{"formula": "Ta2NbW6Os", "sg": "P4/mmm, tetragonal", "xc": "r²SCAN", "K_0 [GPa]": 290}
{"formula": "Ir6Pt2B8IBr2", "sg": "P-1, triclinic", "xc": "PBEsol", "K_0 [GPa]": 45}
{"formula": "Ga7TcSi8O28", "sg": "P1, triclinic", "xc": "r²SCAN", "K_0 [GPa]": 126}
{"formula": "half-Heusler MgAuSn", "sg": "F-43m", "xc": "r²SCAN", "K_0 [GPa]": 80}
{"formula": "CsSc4FeIrTe2", "sg": "P4/mmm", "xc": "r²SCAN", "K_0 [GPa]": 36}
{"formula": "CaGeOSe2", "sg": "P212121, orthorhombic", "xc": "r2SCAN+rVV10", "K_0 [GPa]": 32}
{"formula": "NiAs-type RhTe", "xc": "r2SCAN+rVV10", "K_0 [GPa]": 141}
{"formula": "ZrZn11", "sg": "I41/amd", "xc": "r²SCAN", "K_0 [GPa]": 107}